1. Hg5ZnS5Te [Cm]: PET-OMat-S (machine-learned potential) heat of formation -0.2 eV/atom
2. Ti₂Sn₃S₇Se₃ [P3m1]: DFT (LDA) (remark: doubtful: it includes the strain energy of another functional's geometry) heat of formation -0.8 eV/atom
3. Ga₄AlAs₂Bi₃ [Imm2]: hybrid DFT (HSE06) heat of formation -0.2 eV/atom
4. MgIn2ZnF6 [Fm-3m]: DFT (r2SCAN) heat of formation -2.6 eV/atom
5. Al₂RuGa₃ [R-3m]: hybrid DFT (HSE06) (remark: doubtful: it includes the strain energy of another functional's geometry) heat of formation -0.1 eV/atom
6. NiAg₂Sn₂ [P-6m2]: DFT (PBEsol) heat of formation -0.1 eV/atom
7. Hf₂PbGeO₈ [Cmmm]: DFT (LDA) (remark: doubtful: it includes the strain energy of another functional's geometry) heat of formation -2.7 eV/atom
8. HfVTi2N4 [Cmmm]: hybrid DFT (HSE06) (remark: doubtful: it includes the strain energy of another functional's geometry) heat of formation -1.6 eV/atom